Simulation summary

At the r2SCAN+rVV10 level, the reaction C4H10O3P* + H2O → BuPO3H2 + OH* at a full inhibitor layer of butylphosphonic acid (bound by BuPO3H2 + OH* → PC4H10O3* + H2O; 4.5 per nm²) on hydroxylated monoclinic ZrO2(-111), with 4.5 bridging OH per nm² (1.33 nm² cell) (remark: the reference surface relaxed to a lower form) shows a dTS(H–O) of the bond formed in the reaction of 1.13 Å, a dTS(O–Zr) of the bond formed in the reaction of 2.31 Å, a dTS(O–H) of the bond cleaved in the reaction of 1.30 Å, an O-Zr interatomic distance at the TS geometry (shorter of two bonds broken in the reaction) of 2.18 Å, an oxygen–zirconium distance in the transition state for the longer of the two such bonds broken in the reaction of 4.55 Å and a minimum possible magnitude of the transition state's imaginary frequency of 174 cm⁻¹. At the optB86b-vdW on r2SCAN geometries level, Pt diffusion by exchange with a vacancy in Al1 Ru1 (Pm-3m, #221) (Al-site substitutional–vacancy pair, vacancy also on the Al site) (remark: not checked against measurements; a lower, disordered structure isn't counted; a structure wasn't relaxed in its final electronic state; an upper bound; activation energies built on it missed their lab check) shows an activation energy for migration in three dimensions of 3.44 eV and a highest saddle-point energy for solute jumps, relative to the most stable solute–vacancy pair of 1.45 eV. At the r2SCAN level, a near-interface C_Si defect in SiO2/4H-SiC(1-100) (5.5 Å into the 4H-SiC from interface 1, at a site bonded to 4 C, Fermi level at the VBM of 4H-SiC, against graphite and Si) (remark: one site in one model; not checked against measurements) shows an E_form(q = 0) of 3.86 eV. According to r2SCAN+rVV10, Hf0.5Zr0.5O2 in the monoclinic P21/c phase (εxx = εyy = +2% referred to the polar phase's (001) plane, this phase's own lowest-energy orientation, one SQS realization, Hf16Zr16O64) (remark: not checked against measurements) has a shortest pseudocubic lattice parameter of 5.135 Å, an intermediate pseudocubic lattice parameter of 5.141 Å and a longest pseudocubic lattice parameter of 5.355 Å. At the r2SCAN+rVV10 level, the reaction C4H10O3P* + H2 → BuPO3H2 + H* at a full inhibitor layer of butylphosphonic acid (bound by BuPO3H2 + OH* → PC4H10O3* + H2O; 3.4 per nm²) on amorphous TiO2 with 4.1×10¹⁴ OH/cm² (slab cell with a surface area of 1.46 nm²) (remark: one patch of a glass that a learned potential made) shows a d_H-Ti (new bond, product state) of 1.73 Å. According to PBE0-D3(BJ)/SMD//B3LYP-D4 with no outer waters, the aqueous conversion of [CoCl2(OH)(H2O)3] (octahedral, singlet) to [CoCl2(OH)(H2O)2] (trigonal bipyramidal, quintet) (water gained or lost referenced to the liquid) (remark: not checked against measurements; a closed shell was kept, though an open one is lower) has a standard free energy change ΔG° at 25 °C of -52.4 kJ mol⁻¹. According to HSE06, near-interface V_O in a HfO2/SiO2/Si(110) heterostructure (within the amorphous HfO2 layer, at a distance of 0.9 Å from its first boundary with SiO2 (interface 2), site with 3 nearest-neighbor Hf) (remark: one site in one model) has a total spin magnetization in charge state +2 of 0.00 μB and a shortest Hf···Hf separation across the vacancy, charge state +2 of 3.66 Å. When As1 Ga1 (F-43m) is measured, the defect level above the valence band is 0.239 eV (for Ag, acceptor), the defect level above the valence band is 0.238 eV (for Ag, acceptor, substitutional on Ga site, luminescence) and the defect level above the valence band is 0.238 eV (for Ag, acceptor, second of two levels). According to DD-RSH-CAM, a substitutional Ag impurity at the Ga site in As1 Ga1 (remark: spin-orbit coupling matters here, and is left out; may be too deep; less sure for a partly filled d or f shell) has a trap level Et − Ev (0/-) of 0.37 eV, a trap depth Ec − Et (0/-) of 1.20 eV, a trap level Et − Ev (-/2-) of 0.77 eV and a trap depth Ec − Et (-/2-) of 0.80 eV. According to HSE06 on r2SCAN+rVV10 geometries, layered hexagonal (held flat) GaN with Sc on 16.7% of the cation sites, with the dopants filling whole columns along c (stress-free, Ga40Sc8N48 cell) (remark: not checked against measurements) has a total energy difference with respect to the wurtzite phase of 350.1 meV per formula unit. At the r2SCAN+rVV10//rev-vdW-DF2 level, SiHCl3(ads) on CoSi2(111) with Si termination (remark: the same calculation in rev-vdW-DF2 missed its lab check on binding energies) shows a harmonic Gibbs free energy of adsorption at 10 Pa and 200 °C of 0.78 eV, a harmonic Gibbs free energy of adsorption at 10 Pa and 300 °C of 1.02 eV and a harmonic Gibbs free energy of adsorption at 10 Pa and 400 °C of 1.25 eV. At the ωB97M-V//ωB97X-D3(BJ) level, the unimolecular decomposition ScH3⁻ → H⁻ + ScH2 in vacuum (remark: not checked against measurements) shows an energy of dissociation at 0 K of 3.13 eV. According to PBEsol on r2SCAN+rVV10 geometries, a free-standing (-111) film of 6 cation layers cut from monoclinic (P21/c) HfO2 (bare, doped with 1 Si for Hf per 44 Å² cell, dopants in the outermost cation layer) (remark: the same calculation in r2SCAN+rVV10 missed its lab check) has a segregation energy relative to the film center (negative = favorable) of -0.885 eV per Si. At the DD-RSH-CAM level, a substitutional Ce impurity at the Mg site in Mg1 O1 (remark: not checked against measurements) shows an emission bandwidth at room temperature for hole capture by a center of charge +1 of 0.82 eV. At the HSE06 on r2SCAN geometries level, a Zn atom (bonded to 4 O at 1.95 to 1.99 Å) (the higher in coupling of 2 such) in amorphous In-Ga-Zn oxide (In:Ga:Zn = 1:1:4) (defect-free, quenched sample 1) (remark: such values missed their lab check; a learned potential made the glass) shows a ⁶⁷Zn quadrupolar coupling constant C_Q of 2.9 MHz. According to PBE0-D3(BJ)/SMD//B3LYP-D4 with 12 explicit outer waters, [Ru(C2H3O2)(H2O)5]2+ = [Ru(C2H3O2)(OH)(H2O)4]+ + H+ (aqueous) (ligand, in any protonation state: acetate) (remark: the same calculation in ωB97M-V/SMD missed its lab check; the method's mean absolute error on like measurements is 2.2 log units; a structure keeps a stray imaginary mode) has an acidity constant pK_a at 25 °C of 1.5. According to r2SCAN, Te substituting for Ru at the I1 intrinsic stacking fault on (0001) in Ru (P63/mmc, #194) (remark: this method missed its lab check; the reference site may not be converged) has a Δγ per 1% of sites (dilute random solution estimate) of -27.5 mJ/m².